Simulation summary

Crystal	Case	Theory	Total spin-up minus spin-down population of the Hf atoms [electrons]	Total spin-up minus spin-down population of the In atoms [electrons]	Total spin-up minus spin-down population of the O atoms [electrons]	Total spin-up minus spin-down population of the Ta atoms [electrons]
monoclinic hafnium(IV) oxide	Hf-site In next to Hf-site Ta (InHf–TaHf), -1 charge state, S = 1/2, symmetry close to C1	HSE06	0.07	0.01	0.24	0.69